Calculated properties

Q: What does AM05 give for Ag3Sb (space group P-6m2, no. 187) (+2% biaxial strain in the (0001) plane)?
A: The energy relative to the unstrained cell is 5.061 meV/atom and the mean in-plane stress, positive in tension is 2.110 GPa.

Task: estimate the DFT-PBEsol result for Cd2SrAs2 (space group P-3m1, no. 164) (-1.2% biaxial strain in the (0001) plane).
Answer: energy relative to the unstrained cell 3.066 meV/atom and mean in-plane stress, positive in tension -1.525 GPa

Task: estimate the DFT-r2SCAN result for a sheet of Ga2TeSe (+2% uniaxial strain in its plane, at right angles to a shortest lattice vector).
Answer: energy relative to the unstrained cell 2.640 meV/atom and uniaxial stress, positive in tension 1.331 N/m

Q: What does SevenNet-0 (machine-learned potential) give for Ta2O5 (ditantalum pentoxide) (space group Cmmm, no. 65) (+1.5% uniaxial strain along [010])?
A: The energy relative to the unstrained cell is 2.402 meV/atom and the uniaxial stress, positive in tension is 3.547 GPa.

Task: estimate the PET-OMat-S (machine-learned potential) result for a sheet of GaAl2InSe6 (+3.6% biaxial strain in its plane).
Answer: energy relative to the unstrained cell 20.04 meV/atom and mean in-plane stress, positive in tension 2.921 N/m

Task: estimate the SevenNet-l3i5 (machine-learned potential) result for AuNaC2N2 (space group R-3, no. 148) (+1% biaxial strain in the (0001) plane, other dimensions held).
Answer: energy relative to the unstrained cell 0.395 meV/atom and mean in-plane stress, positive in tension 0.338 GPa

Task: estimate the MACE-MPA-0+D3(BJ) (machine-learned potential) result for Sb2SSeI2 (space group Pmn21) (+2.4% uniaxial strain along [010]).
Answer: energy relative to the unstrained cell 1.372 meV/atom and uniaxial stress, positive in tension 0.582 GPa

Q: What does SevenNet-0+D3(BJ) (machine-learned potential) give for Sc2S3 (discandium trisulfide) (space group C2/m, no. 12) (-0.5% uniaxial strain along [010])?
A: The energy relative to the unstrained cell is 0.154 meV/atom and the uniaxial stress, positive in tension is -0.489 GPa.